Computed values

r²SCAN predicts that orthorhombic ordered Ta₀.₅Nb₁.₅Ru (space group No. 38) has an average nearest-neighbor distance around Nb (CN = 14) of 2.967 Å.